Simulation summary

crystal & space group & system & functional & remark & result \\
\hline
Mg2IrCuN2 & Pmmm & - & r²SCAN & - & near-Fermi-level density of states (DOS, window half-width ≈ 0.2 eV) 0.229 states/eV per atom \\
ordered ZrIn₀.₅Al₀.₅ & P4/mmm & ε_biax = +1% in the (100) plane, all other strains zero & GGA-PBEsol & - & near-Fermi-level density of states (DOS, window half-width ≈ 0.2 eV) 0.699 states/eV per atom; avg. Fermi velocity vF 3.981 10⁵ m/s; strain energy per atom 3.065 meV per atom; mean in-plane stress (negative in compression) 2.392 GPa \\
Pb₂BeS₃ & Immm & - & GGA-PBEsol & - & near-Fermi-level density of states (DOS, window half-width ≈ 0.2 eV) 0.129 states/eV per atom \\
V5Si & Cmmm & at 1.5 GPa & r²SCAN & - & near-Fermi-level density of states (DOS, window half-width ≈ 0.2 eV) 0.837 states/eV per atom \\
ScV5 & Cmmm & - & WC & - & near-Fermi-level density of states (DOS, window half-width ≈ 0.2 eV) 1.574 states/eV per atom \\
A15 vanadium-gallium & - & applied [110]–[001] shear of +1.8% & GGA-PBEsol & - & near-Fermi-level density of states (DOS, window half-width ≈ 0.2 eV) 1.800 states/eV per atom; strain energy per atom 0.247 meV per atom; tangential stress 0.343 GPa \\
SrCaLa2Au & P4/mmm & on the lattice of SrCaLa2Rh & optB86b-vdW & - & near-Fermi-level density of states (DOS, window half-width ≈ 0.2 eV) 1.452 states/eV per atom \\
ordered Ge₂.₅Si₀.₅C & R3m & - & GGA-PBEsol & - & near-Fermi-level density of states (DOS, window half-width ≈ 0.2 eV) 0.118 states/eV per atom \\
H2I3 & Fdd2 & - & HISS & - & near-Fermi-level density of states (DOS, window half-width ≈ 0.2 eV) 0.399 states/eV per atom \\
Ca₃MgN & Pm-3m & lattice fixed to that of Sr₃MgN & WC & - & near-Fermi-level density of states (DOS, window half-width ≈ 0.2 eV) 0.725 states/eV per atom \\
MnNi3Ga2 & P-3m1 & +1.5% biaxial strain in the (0001) plane & MS-PBEl & - & near-Fermi-level density of states (DOS, window half-width ≈ 0.2 eV) 0.592 states/eV per atom; spin polarization near the Fermi level -26.02 %; maximum local spin moment 3.748 μB \\
Sc₃RhNi₂ & P4/mmm & - & vdW-DF2 & - & near-Fermi-level density of states (DOS, window half-width ≈ 0.2 eV) 0.671 states/eV per atom; arithmetic mean of the Voigt and Reuss shear moduli 40.87 GPa; polycrystalline Young's modulus (Hill) 108.6 GPa; c11 163.4 GPa; c12 74.89 GPa; c13 79.11 GPa \\
Pd7Al & Fm-3m & on the lattice of Ag7Al & r2SCAN+D3(BJ)-ATM & - & near-Fermi-level density of states (DOS, window half-width ≈ 0.2 eV) 1.467 states/eV per atom \\
Hf₄ZnAlN₂ & P-6m2 & - & HSE & - & near-Fermi-level density of states (DOS, window half-width ≈ 0.2 eV) 0.230 states/eV per atom \\
PdIn₂ & I4/mcm & - & r2SCAN+SOC & doubtful & near-Fermi-level density of states (DOS, window half-width ≈ 0.2 eV) 0.351 states/eV per atom \\
TiGe & P4/mmm & - & r²SCAN & - & near-Fermi-level density of states (DOS, window half-width ≈ 0.2 eV) 0.517 states/eV per atom; avg. Fermi velocity vF 4.064 10⁵ m/s \\